{"compound": "K2La2SiC3O12", "space_group": "Pm", "system": "+0.75% biaxial strain in the (001) plane", "method": "DFT-PBEsol", "cell volume per atom [Å³ per atom]": 14}
{"compound": "AlB2N3", "space_group": "P6_3mc", "system": "+0.5% (0001) biaxial strain", "method": "DFT (LDA)", "cell volume per atom [Å³ per atom]": 7}
{"compound": "Ge7Si", "space_group": "Amm2", "method": "DFT (r2SCAN)", "cell volume per atom [Å³ per atom]": 23}
{"compound": "N7Sc4Y3", "space_group": "Cm", "method": "SevenNet-l3i5 (machine-learned potential)", "cell volume per atom [Å³ per atom]": 13}